PBEsol ΔSCF on HSE06 geometries run on SiO2 on Si(001) (model 3), added S atom (bonded to 1 H at 1.34 Å and 1 Si at 2.15 Å with an angle of 92°; 0.5 Å into the amorphous SiO2 from the interface) at a Si dangling bond (backed by three Si, a centre of the Pb family) with added SH (charge 0; 0.3 Å into the amorphous SiO2 from the interface) in a stack (remark: atoms' shifts narrowly missed their lab check; one small model of the interface) finished: Si-VBM-referenced S 2p3/2 binding energy Eb with single-line calibration to experiment = 162.28 eV